With PBE, we obtain for orthorhombic TaNbO5 in No. 25 (+2% biaxial strain in the (001) plane) a directionally averaged hole effective mass (harmonic mean) of 1.984 m₀, a strain-induced change in total energy of 10.96 meV per atom and a direction-averaged in-plane stress σip (positive for tension) of 7.100 GPa.

With PBEsol, we obtain for monoclinic Pb2P2S7 in No. 5 a directionally averaged hole effective mass (harmonic mean) of 1.121 m₀.

With PBE, we obtain for Ba2LaTaO6 in R-3 (+4.5% biaxial strain in the (0001) plane) (remark: doubtful) a directionally averaged hole effective mass (harmonic mean) of 2.711 m₀.

Calculations on monoclinic Al3Ta3N8 in No. 6 with rev-vdW-DF2 (remark: doubtful) yield a directionally averaged hole effective mass (harmonic mean) of 1.416 m₀.

With PBEsol, we obtain for HfZrSe4 in P4/nbm (remark: doubtful: the gap is so narrow that the bands may be inverted) a directionally averaged hole effective mass (harmonic mean) of 0.152 m₀.

Calculations on cubic In3AlP4 in No. 215 (+1.2% biaxial strain in the (001) plane) with r²SCAN yield a directionally averaged hole effective mass (harmonic mean) of 0.252 m₀, a strain-induced change in total energy of 2.197 meV per atom and a direction-averaged in-plane stress σip (positive for tension) of 1.192 GPa.

Calculations on K6ZnS4 in P63mc with PBEsol (remark: doubtful) yield a directionally averaged hole effective mass (harmonic mean) of 1.380 m₀.

With r²SCAN, we obtain for monoclinic Mg2CdZn3O6 in No. 8 (-1.5% uniaxial strain along [001]) (remark: doubtful: two programs disagree under PBEsol) a directionally averaged hole effective mass (harmonic mean) of 0.912 m₀.

Calculations on rhombohedral NaLiTa2O6 in No. 146 with LDA yield a directionally averaged hole effective mass (harmonic mean) of 2.323 m₀.

With GLLB-SC, we obtain for tetragonal Sr2TiSnO6 in No. 87 (remark: doubtful) a directionally averaged hole effective mass (harmonic mean) of 2.075 m₀.

With PBE+D3(BJ), we obtain for tetragonal GaYN2 in No. 115 a directionally averaged hole effective mass (harmonic mean) of 1.449 m₀, a polycrystalline shear modulus in the Voigt-Reuss-Hill approximation of 32.89 GPa, a VRH Young's modulus of 91.12 GPa, a single-crystal elastic constant C11 of 218.9 GPa and a single-crystal elastic constant C12 of 64.55 GPa.

With WC, we obtain for rhombohedral MgCdSSe in No. 160 a directionally averaged hole effective mass (harmonic mean) of 0.390 m₀.